First-principles data

DFT-HSE06 predicts that W4Cr9 in R-3m, #166 (-2.4% biaxial strain in the (0001) plane) has an electronic density of states near the Fermi level (within about 0.4 eV) of 0.662 states/eV per atom, a strain energy of 28.31 meV/atom and a mean in-plane stress σ_∥ (positive = tensile) of -15.98 GPa. PBEsol+DMFT gives Mg2HfZrRh2Ga2 in P-4m2 (P-4m2 order with 33% unlike pairs) a largest local d moment surviving at long times in the paramagnet of 0.037 μ_B, a largest instantaneous d-shell magnetic moment of 1.196 μ_B and a quasiparticle mass renormalization of 1.035. DFT-HSE06 gives CsK2TlCl4 in P2/m (+1% biaxial strain in the (010) plane) a theoretical band gap of 4.9 eV. DFT-PBEsol gives strontium copper oxychloride in I4/mmm, #139 an electronic density of states near the Fermi level (within about 0.2 eV) of 0.124 states/eV per atom. DFT-HSE06 gives Ga2TeSe4 in I4/m, #87 (+2% uniaxial strain along [001]) a unit cell dimension a of 7.649 Å, a c lattice constant of 6.579 Å, a theoretical density of 5.030 g/cm^3, a mean NN distance of 2.494 Å, a shortest Ga nearest-neighbour distance of 2.440 Å and a first-shell Ga bond distance (max.) of 2.440 Å. PET-OMat-S (machine-learned potential) predicts that Zr4TiRuN6 in Amm2 has a ΔH_f of -1.3 eV per atom. rMS-RPBEl predicts that Ag8Al3Ga3 in Pm (Pm order with 58% unlike pairs) (remark: doubtful: it includes the strain energy of another functional's geometry) has an E − E(Pm order, 67% unlike pairs) of 0.562 meV/atom. PBEsol+DMFT gives Fe3Ni in Cmmm, #65 a largest local d moment surviving at long times in the paramagnet of 2.048 μ_B and a largest instantaneous d-shell magnetic moment of 2.486 μ_B.